First-principles data

Formula & Symmetry & Functional & Remark & Mixing energy relative to IrPt$_2$ and CoPt$_2$ in the Immm structure [meV per atom] \\
\hline
Co-Ir-Pt compound CoIr$_3$Pt$_8$ & C2/m & AM05 & doubtful: it includes the strain energy of another functional's geometry & -8.150 \\
Co-Ir-Pt compound CoIrPt$_4$ & C2/m & HISS & doubtful & -85.22 \\